DFT results

glassy Hf2Si2O5N2, reaction Si-O + HF → Si-F + H-O of one molecule with one Si-O bond, attack on Si bonded to 2 O and 2 N at one representative 1.68 Å bond, displacing O bonded to 1 Si and 2 Hf at 92° and 127° to the breaking bond / PBE0-D3(BJ) on r2SCAN+rVV10 geometries (remark: the same calculation in r2SCAN+rVV10 missed its lab check on reaction energies; a learned potential made the glass; other bonds change too; the search is unsure in glasses with a metal; the attacked bond doesn't fully break) / energy of reaction from the separated gas molecule and glass, negative when energetically favored: -0.10 eV
baddeleyite-type hafnium dioxide, (N_O–N_O) defect complex, charge +3, spin 1/2, on the O site with 3 Hf at a mean 2.08 Å and the O site with 3 Hf at a mean 2.08 Å, about C1 symmetry, nucleus: Hf with 5 O at 2.00 to 2.11 Å and 2 N at 2.28 to 2.33 Å, 2.28 Å from the atom with the most spin / HSE06 (remark: the isotropic part lacks core polarization) / ¹⁷⁷Hf Fermi contact hyperfine interaction: -27.4 MHz / ¹⁷⁷Hf anisotropic hyperfine parameter b (A∥ = a + 2b): 10.2 MHz